Calculated properties

monoclinic ZrO2 [P21/c], Ir on Zr's site, net spin 0 μB at charge -1 and 1 μB at charge -2
functional: HISS
remark: a lower electronic state was found; one charge is never the lowest (negative U); such values missed their lab check
vertical optical transition energy for electron ionization at q = -2: 4.10 eV

dissociation of adsorbed CO2 to adsorbed CO and O on Sc/Si-terminated ScSi(010) (unit cell with c < a < b)
functional: r2SCAN+rVV10//rev-vdW-DF2
remark: the same calculation in rev-vdW-DF2 missed its lab check; the saddle has no imaginary mode on a rigid slab
energy barrier for the surface reaction from the adsorbed initial state: 0.91 eV
transition-state energy relative to the gas-phase reactant: -1.52 eV